Task: estimate the r2SCAN+U result for monoclinic Sr<sub>3</sub>CrSn<sub>2</sub>O<sub>9</sub> (C2/m, no. 12).
Answer: bulk/shear modulus ratio 1.74, longitudinal wave velocity 7.04 km/s, S-wave velocity V<sub>S</sub> 4.01 km/s, average speed of sound 4.46 km/s, Debye temperature 570 K and amorphous limit of the lattice thermal conductivity 1.5 W/(m·K)